compound  space group  case  functional  remark  result  experiment
Sc4IrCo2  R-3m  Co-site Al, 1 of 8 replaced  r2SCAN meta-GGA  -  lattice constant a 4.458 Å; lattice constant c 21.64 Å; mean distance from the doped site to its 11 nearest neighbours 2.903 Å; change in volume per atom 2.244 %  -
TiW7  P4/mmm  neutral Ti vacancy, 32-atom cell, Ti-rich  r2SCAN meta-GGA  -  formation energy 4.63 eV  -
Rh5Pd  P4/mmm  -  PET-MAD-S 1.6 (machine-learned potential)  -  volume 14.0 Å³/atom  -
Ti2Pt2NiCuAl2  P-4m2  Cu-site Zn, 1 of 4 replaced  DFT (PBEsol)  -  substitution energy 0.13 eV  -
Mg3Sc4Cu (110)  P4/mmm  thickness t = 4.6 Å  r2SCAN meta-GGA  -  work function 3.50 eV  -
VMo2NbO8  Cmmm  neutral missing Mo atom, 24-atom simulation cell  MS1  not the ground state  density of states within about 0.4 eV of the Fermi level 0.256 states/eV per atom; spin polarisation near the Fermi level 54.47 %; net spin moment of the cell 4 μB; largest spin moment on one atom 1.755 μB  -
MgBeSn2As4 (100)  I-4  thickness t = 11.6 Å  r2SCAN+D3(BJ)  -  surface energy 0.97 J/m2  -
BSe  R-3m  -  r2SCAN+rVV10  -  volume 16.3 Å³/atom  -
FeNi6  R-3  -  DFT-LDA  -  magnetic moment 0.93 μB/atom  -
TiCoSi  P4/nmm  neutral Co-on-Ti antisite, 24-atom host supercell, chemical potentials taken from the elemental phases  MACE-MPA-0 (machine-learned potential)  -  formation energy 1.75 eV  -
Hf3TaRu4  P4/mmm  Hf-site Mn (site 2 of 2), 1 of 12 replaced  r2SCAN+rVV10  -  density of states within about 0.4 eV of the Fermi level 0.406 states/eV per atom; spin polarisation near the Fermi level 10.27 %; net spin moment of the cell 5.327 μB; largest spin moment on one atom 4.196 μB  -
NbIr4Al5 (110)  P4/mmm  thickness t = 8.4 Å  DFT (PBEsol)  -  density of states within about 0.2 eV of the Fermi level 0.438 states/eV per atom  -
SrHfO3  Cmcm  -  SCAN  doubtful: it includes the strain energy of another functional's geometry  formation energy -3.52 eV/atom  SrHfO3 (monoclinic): formation enthalpy -1827 kJ/mol
BaSbAs  P3m1  -  DFT (PBEsol)  -  lowest optical phonon at the zone centre (negative if imaginary) 78.58 cm⁻¹  -
Ti5In2N3  R-3m  In-site Pb, 1 of 8 replaced  r2SCAN-L  -  density of states within about 0.4 eV of the Fermi level 0.552 states/eV per atom  -
K3Cl2I (11-20)  P-3m1  thickness t = 4.6 Å  r2SCAN meta-GGA  -  electron affinity 1.13 eV  -
BaMg2AgGe  I4mm  neutral Ge-on-Ag antisite, 25-atom simulation cell  HSE06 hybrid DFT  -  density of states within about 0.4 eV of the Fermi level 0.311 states/eV per atom  -
MnNi2Zn (100)  I4/mmm  thickness t = 7.5 Å  HLE17  -  density of states within about 0.2 eV of the Fermi level 0.398 states/eV per atom; spin polarisation near the Fermi level -32.55 %; largest spin moment on one atom 4.186 μB  -
InAlTe3 (010)  Cc  thickness t = 6.4 Å  PBEsol+D3(BJ)  doubtful: it includes the strain energy of another functional's geometry  surface energy 0.57 J/m2  -
Pt3In  C2/m  -  SCAN+rVV10  -  density of states within about 0.4 eV of the Fermi level 0.633 states/eV per atom  -
MgZn5O6  C2/m  neutral Mg-on-Zn antisite (site 1 of 3), 36-atom cell, from the pure elements  HSE06 hybrid DFT  -  formation energy -2.80 eV  -
MgVF6  R-3  F-site O, 1 of 24 replaced  r2SCAN meta-GGA  doubtful  spin polarisation near the Fermi level 72.69 %  -
CoPS (010)  P21/c  thickness t = 5.3 Å  SG4  doubtful: it includes the strain energy of another functional's geometry  surface energy 1.59 J/m2  -
NaLiTe (100)  P4/nmm  thickness t = 9.0 Å  sX-LDA  -  electron affinity 2.65 eV  -
Co2HfCSi  Cmcm  neutral missing C atom, 30-atom simulation cell  r2SCAN+rVV10  -  density of states within about 0.4 eV of the Fermi level 0.639 states/eV per atom  -
InGa2AlO6  C2/c  -  SevenNet-0 (machine-learned potential)  -  volume 11.4 Å³/atom  -
Ti8Al  I4/mmm  -  DFT (PBEsol)  -  density of states within about 0.2 eV of the Fermi level 1.210 states/eV per atom; shear modulus (Hill average) 49.37 GPa; Young's modulus (Hill average) 129.8 GPa; elastic constant C11 194.1 GPa; elastic constant C12 63.08 GPa; elastic constant C13 97.49 GPa  -
Ti5Te4 (110)  I4/m  thickness t = 14.3 Å  MACE-MPA-0 (machine-learned potential)  -  surface energy 0.43 J/m2  -
K2Ag2TiS4  P1  -  M11  -  calculated band gap 5.87 eV  -
Zr4CuAu3AlGa3  R3m  -  r2SCAN meta-GGA  -  bulk modulus 126 GPa  -
MnBiS2Br  C2/m  -  DFT-LDA  not the ground state  largest spin moment on one atom 4.266 μB  -
In2Se (0001)  P63/mmc  thickness t = 16.9 Å  PET-OMat-S (machine-learned potential)  -  surface energy 0.17 J/m2  -